Calculated properties

Calculations on PtPd2Ga [P4/mmm] with rMS-RPBEl yield an electronic DOS in a window of about ±0.2 eV centered on the Fermi energy of 0.855 states/eV per atom and a mean Fermi speed of 3.386 10⁵ m/s.
Calculations on MoTiN2 [R-3m] with MS2 yield an electronic DOS in a window of about ±0.2 eV centered on the Fermi energy of 0.497 states/eV per atom and a mean Fermi speed of 5.370 10⁵ m/s.
With LAK, we obtain for Co2PbBaO6 [P-6m2] (no spin) an electronic DOS in a window of about ±0.2 eV centered on the Fermi energy of 1.175 states/eV per atom.
Calculations on Ta2Zr2C3 [C2/m] (at 4.5 GPa) with r2SCAN yield an electronic DOS in a window of about ±0.2 eV centered on the Fermi energy of 0.276 states/eV per atom.
With r2SCAN, we obtain for LaCu2Ga [P63/mmc] an electronic DOS in a window of about ±0.2 eV centered on the Fermi energy of 0.778 states/eV per atom.
Calculations on YMnNiP2 [I-4m2] with LDA yield an electronic DOS in a window of about ±0.2 eV centered on the Fermi energy of 0.752 states/eV per atom.
With MS2, we obtain for CoCr [P4/mmm] an electronic DOS in a window of about ±0.2 eV centered on the Fermi energy of 0.635 states/eV per atom and a mean Fermi speed of 4.754 10⁵ m/s.
Calculations on rhombohedral Bi [R-3m] (+1.5% uniaxial strain along [11-20]) with PBEsol+D3(BJ) (remark: doubtful: the k-mesh, or the interpolation on it, may be too coarse) yield an electronic DOS in a window of about ±0.2 eV centered on the Fermi energy of 0.110 states/eV per atom.
With rVV10, we obtain for YRu2GaC [Cmcm] an electronic DOS in a window of about ±0.2 eV centered on the Fermi energy of 0.852 states/eV per atom.
With r2SCAN, we obtain for Ni2CoAgIn2 [Amm2] (on the lattice of Ni2AuAgIn2) (remark: doubtful) an electronic DOS in a window of about ±0.2 eV centered on the Fermi energy of 0.809 states/eV per atom and a spin polarization near E_F of -44.61 %.
Calculations on Ti3Al2Cu [P-3m1] with r2SCAN yield an electronic DOS in a window of about ±0.2 eV centered on the Fermi energy of 0.750 states/eV per atom.
With BEEF-vdW, we obtain for MnPdHf [I4mm] (remark: not the ground state) an electronic DOS in a window of about ±0.2 eV centered on the Fermi energy of 0.653 states/eV per atom, a mean Fermi speed of 4.029 10⁵ m/s, a spin polarization near E_F of -15.49 % and a highest spin magnetic moment among all atomic sites of 3.401 μ_B.
With r2SCAN, we obtain for InIr3B [R-3m] an electronic DOS in a window of about ±0.2 eV centered on the Fermi energy of 0.555 states/eV per atom.
Calculations on IrNb3 [Pm-3n] with r²SCAN+rVV10 yield an electronic DOS in a window of about ±0.2 eV centered on the Fermi energy of 0.589 states/eV per atom.
With PBEsol, we obtain for ZnSnHg3Te5 [R3m] (on the lattice of Pb3SnZnTe5) (remark: doubtful: a control may not isolate what it is meant to, or may not be quite as described) an electronic DOS in a window of about ±0.2 eV centered on the Fermi energy of 0.308 states/eV per atom.
Calculations on Co3Ga [Cmcm] (no spin) with HISS yield an electronic DOS in a window of about ±0.2 eV centered on the Fermi energy of 0.385 states/eV per atom and an energy relative to the ferromagnetically initialized state of 1553 meV per Co atom.